DFT results

Calculations on Ag3Co in Imm2 (on the lattice of Ru3Co) with LDA yield a net moment of 0.31 μB per atom.

With WC, we obtain for Pt2Si in P-62m a density of states within about 0.2 eV of the Fermi level of 0.199 states/eV per atom.